DFT results

We ran HSE on Ga4AsPSb2 (Pm) and found that its calculated min. direct gap is 0.425 eV.
We ran GW (G₀W₀@PBE) on Zn2STe (P-4m2, no. 115) (-2% (001) biaxial strain) and found that its calculated min. direct gap is 1.520 eV.